DFT results

| Compound | Symmetry | Case | Functional | Remark | Result |
|---|---|---|---|---|---|
| Pb<sub>3</sub>Si<sub>3</sub>Sn<sub>2</sub> | Pm | -2.4% (001) biaxial strain, out-of-plane dimension fixed | DFT (PBE) | - | N(E) within ~0.2 eV of E<sub>F</sub> 0.394 states/eV per atom; mean biaxial stress (tension positive) -2.130 GPa |
| AuCo<sub>2</sub>FeNi<sub>4</sub> | Pmm2 | under biaxial strain of +2% in the (100) plane | WC | - | N(E) within ~0.2 eV of E<sub>F</sub> 1.018 states/eV per atom; spin polarization P close to the Fermi level -67.42 %; maximum site-projected spin moment 2.714 Bohr magnetons |
| Mo<sub>3</sub>SnTe<sub>8</sub> | - | two-dimensional crystal | vdW-DF-C09 | - | N(E) within ~0.2 eV of E<sub>F</sub> 0.459 states/eV per atom |
| AuGaS2 | P3m1 | - | DFT-LDA | doubtful | N(E) within ~0.2 eV of E<sub>F</sub> 0.145 states/eV per atom |
| ordered Hf<sub>0.2</sub>Zr<sub>0.8</sub>N | I4/m | under biaxial strain of +3.6% in the (100) plane | revPBE | - | N(E) within ~0.2 eV of E<sub>F</sub> 0.339 states/eV per atom; elastic strain energy 44.31 meV atom⁻¹; mean biaxial stress (tension positive) 15.27 GPa |
| AuSe | Fm-3m | - | DFT (PBE) | - | N(E) within ~0.2 eV of E<sub>F</sub> 0.469 states/eV per atom |
| GaPt<sub>7</sub> | Fm-3m | - | DFT (PBE) | - | N(E) within ~0.2 eV of E<sub>F</sub> 1.133 states/eV per atom |
| Al<sub>2</sub>FeMn | P4/mmm | - | DFT (PBEsol) | - | N(E) within ~0.2 eV of E<sub>F</sub> 1.007 states/eV per atom; average v<sub>F</sub> 2.400 10⁵ m/s; spin polarization P close to the Fermi level -78.40 %; maximum site-projected spin moment 1.969 Bohr magnetons |